Simulation summary

## non-crystalline In–Ga–Zn oxide with [In]:[Ga]:[Zn] = 1:1:2, Zn atom (bonded to 4 O; 3.91 Å from the defect) at interstitial H (charge -1; as H on metal; nearest metals Zn at 1.5 Å, In at 2.0 Å, In at 3.3 Å, Zn at 3.6 Å and In at 3.7 Å)
HSE06 on r2SCAN geometries results
remark: such values missed their lab check; a learned potential made the glass; usually not the lowest form at this charge; includes a lasting rearrangement of the glass; the sign means little, as η is near 1
QCC C_Q for Zn-67: -14.1 MHz

## amorphous InGaZnO4 (cooled at 3 K/ps), Zn atom (bonded to 4 O; 2.55 Å from the defect) at an O vacancy holding one H (charge +1; as H on metal; the missing O was bonded to 3 Ga; nearest metals Ga at 1.6 Å, Ga at 2.1 Å, Ga at 2.7 Å, Ga at 2.8 Å and In at 3.3 Å)
LAK on r2SCAN geometries results
remark: such values missed their lab check; a learned potential made the glass; includes a lasting rearrangement of the glass
QCC C_Q for Zn-67: -17.8 MHz

## non-crystalline In–Ga–Zn oxide with [In]:[Ga]:[Zn] = 4:2:3, Zn atom (bonded to 4 O; 2.30 Å from the defect) at interstitial H (charge -1; as H on metal; nearest metals In at 1.8 Å, Zn at 2.3 Å, In at 2.8 Å, Zn at 3.0 Å and Zn at 3.1 Å)
LAK on r2SCAN geometries results
remark: such values missed their lab check; a learned potential made the glass; usually not the lowest form at this charge
QCC C_Q for Zn-67: -32.8 MHz

## amorphous ternary oxide containing indium and zinc in a mole ratio of 1 to 2, Zn atom (bonded to 4 O; 3.90 Å from the defect) at an O vacancy holding two H (charge 0; as two H on metals; the missing O was bonded to 4 In; nearest metals In at 2.3 Å, In at 2.6 Å, In at 2.6 Å, In at 2.8 Å and Zn at 3.0 Å)
HSE06 on r2SCAN geometries results
remark: such values missed their lab check; a learned potential made the glass
QCC C_Q for Zn-67: 14.7 MHz

## non-crystalline In–Ga–Zn oxide with [In]:[Ga]:[Zn] = 1:2:1, Zn atom (bonded to 4 O at 1.93 to 2.03 Å), defect-free, quenched sample 4
r2SCAN with semicore states results
remark: such values missed their lab check; a learned potential made the glass
QCC C_Q for Zn-67: 37.7 MHz

## non-crystalline In–Ga–Zn oxide with [In]:[Ga]:[Zn] = 4:1:1, Zn atom (bonded to 5 O; to 4 O without the defect; 2.66 Å from the defect) at interstitial H (charge -1; as a hydroxyl; nearest metals In at 2.6 Å, In at 2.6 Å, Zn at 2.7 Å, In at 2.8 Å and In at 2.8 Å)
LAK on r2SCAN geometries results
remark: such values missed their lab check; a learned potential made the glass; metals trap two of the electrons, and in HSE06 such forms are almost never as stable as charge +1
QCC C_Q for Zn-67: 30.5 MHz

## non-crystalline In–Ga–Zn oxide with [In]:[Ga]:[Zn] = 2:1:3, Zn atom (bonded to 4 O; to 5 O without the defect; 2.25 Å from the defect) at interstitial H (charge +1; as a hydroxyl; nearest metals Zn at 2.3 Å, Zn at 2.3 Å, Zn at 2.7 Å, Zn at 2.7 Å and Ga at 2.8 Å)
HSE06 on r2SCAN geometries results
remark: such values missed their lab check; a learned potential made the glass
QCC C_Q for Zn-67: 18.1 MHz

## amorphous ternary oxide containing gallium and zinc in a mole ratio of 1 to 2, Zn atom (bonded to 4 O; 3.60 Å from the defect) at interstitial H (charge -1; as a hydroxyl; nearest metals Zn at 2.5 Å, Zn at 2.7 Å, Zn at 2.8 Å, Ga at 2.9 Å and Ga at 3.0 Å)
HSE06 on r2SCAN geometries results
remark: such values missed their lab check; a learned potential made the glass; it may ionize in a larger cell; metals trap two of the electrons, and in HSE06 such forms are almost never as stable as charge +1
QCC C_Q for Zn-67: 23.9 MHz

## amorphous Ga-Zn oxide (Ga:Zn = 2:1), Zn atom (bonded to 4 O; 3.88 Å from the defect) at interstitial H (charge +1; as a hydroxyl; nearest metals Ga at 2.4 Å, Ga at 2.5 Å, Zn at 2.8 Å, Zn at 2.9 Å and Zn at 3.3 Å)
HSE06 on r2SCAN geometries results
remark: such values missed their lab check; a learned potential made the glass; includes a lasting rearrangement of the glass; the sign means little, as η is near 1
QCC C_Q for Zn-67: -29.5 MHz

## amorphous ternary oxide containing indium and zinc in a mole ratio of 1 to 1, Zn atom (bonded to 4 O; 3.21 Å from the defect) at interstitial H (charge -1; as H on metal; nearest metals Zn at 1.6 Å, Zn at 1.8 Å, In at 2.6 Å, In at 2.8 Å and Zn at 3.2 Å)
r2SCAN results
remark: such values missed their lab check; a learned potential made the glass; usually not the lowest form at this charge; includes a lasting rearrangement of the glass
QCC C_Q for Zn-67: 30.9 MHz
asymmetry parameter η of the electric field gradient tensor: 0.10

## non-crystalline In–Ga–Zn oxide with [In]:[Ga]:[Zn] = 1:3:6, Zn atom (bonded to 4 O; 2.40 Å from the defect) at an O vacancy (charge +2; the missing O was bonded to 1 Ga and 3 Zn; nearest metals Ga at 2.1 Å, Zn at 2.4 Å, Zn at 2.4 Å, Zn at 2.6 Å and Zn at 2.9 Å)
r2SCAN results
remark: such values missed their lab check; a learned potential made the glass; includes a lasting rearrangement of the glass
QCC C_Q for Zn-67: 24.5 MHz
asymmetry parameter η of the electric field gradient tensor: 0.83

## amorphous In-Zn oxide (In:Zn = 1:5), Zn atom (with a share of the trapped electrons; neighbours O at 1.89, 1.98 and 2.06 Å; nearest metal Zn at 2.46 Å; 2.44 Å from the defect) at interstitial H (charge -1; as a hydroxyl; nearest metals Zn at 2.4 Å, Zn at 2.5 Å, Zn at 2.5 Å, Zn at 2.5 Å and Zn at 2.6 Å)
HSE06 on r2SCAN geometries results
remark: such values missed their lab check; a learned potential made the glass; it may ionize in a larger cell; metals trap two of the electrons, and in HSE06 such forms are almost never as stable as charge +1; the sign means little, as η is near 1
QCC C_Q for Zn-67: 25.0 MHz
asymmetry parameter η of the electric field gradient tensor: 0.87